When Ga1 Rh3 Sc2 (No. 164) is calculated with PBEsol, the incompressibility is 172 GPa.
When Ir1 Mn1 Ti1 Zn1 (No. 216) is calculated with PBEsol, the incompressibility is 197 GPa.
We ran PET-MAD-S 1.6 (machine-learned potential) on Ra2SrPo3 (P-3m1) and found that its incompressibility is 31 GPa.
When Mg1 O6 Zn5 (No. 12) is calculated with rigid-ion Morse (force field), the incompressibility is 187 GPa.
When RhCu4Al5 (P4/m) is calculated with PBEsol, the incompressibility is 148 GPa.
We ran r2SCAN on Cl6 In1 K4 Tl1 (No. 12) and found that its incompressibility is 20 GPa.
We ran SevenNet-0 (machine-learned potential) on Al1 La1 Mg1 Pd2 (No. 129) and found that its incompressibility is 74 GPa.
When Cd6 S1 Se4 Te1 (No. 5) is calculated with PET-MAD-S 1.6 (machine-learned potential), the incompressibility is 47 GPa.
When Br3 Cl2 Cs2 Ge1 I1 (No. 8) is calculated with PET-OMat-S (machine-learned potential), the incompressibility is 8 GPa.
We ran MACE-MPA-0 (machine-learned potential) on HfTiCu3 (P4/nmm) and found that its incompressibility is 130 GPa.
When C2 Ge2 Si1 Sn1 (No. 1) is calculated with MACE-MPA-0 (machine-learned potential) (remark: doubtful: it relaxed to a cell whose proportions differ from the given one's by over 8%), the incompressibility is 75 GPa.
When Fe4Pd4Ni (I4/mmm) is calculated with PBEsol, the incompressibility is 196 GPa.
We ran PBEsol on Ge3 Mo1 Pd2 (No. 26) and found that its incompressibility is 170 GPa.
We ran r2SCAN+rVV10 on AgSnSb (P3m1) and found that its incompressibility is 58 GPa.
When ordered Sr0.5Ca0.5O (No. 141) is calculated with PBEsol, the incompressibility is 103 GPa.
When rock-salt mercury(II) telluride (No. 225) is calculated with PET-MAD-S 1.6 (machine-learned potential), the incompressibility is 52 GPa. As measured, HgTe (zincblende, F-43m) has a bulk modulus of 43 GPa.